Simulation summary

cadmium difluoride, two-dimensional (2D) nanosheet, 180°-twisted bilayer, F-on-F stacking | PBE+D3(BJ) | binding energy of the two layers 0.108 J/m²
Sb2SeTe2, two-dimensional (2D) nanosheet, 2L, θ = 180°, Te atop Sb | PBE+D3(BJ) | binding energy of the two layers 0.416 J/m²
WSTe, two-dimensional (2D) nanosheet, 2L, θ = 180°, S atop W | r2SCAN+D3(BJ) | binding energy of the two layers 0.456 J/m²
Bi2Te3, sheet, two layers, parallel, Te over Bi | RPBE+D3 | binding energy of the two layers 0.268 J/m²
gallium monoselenide, two-dimensional (2D) nanosheet, bilayer, parallel stacking, Se above a hollow site | PBE+D3(BJ) | binding energy of the two layers 0.293 J/m²
In2SeS, sheet, two layers, parallel, Se over S | PBE+D3(BJ) | binding energy of the two layers 0.185 J/m²
carbon, two-dimensional (2D) nanosheet, parallel-stacked bilayer, C on top of C | r2SCAN+rVV10 | binding energy of the two layers 0.257 J/m²
ZrSSe, two-dimensional (2D) nanosheet, 180°-twisted bilayer, S-on-S stacking | r2SCAN+rVV10 | binding energy of the two layers 0.254 J/m²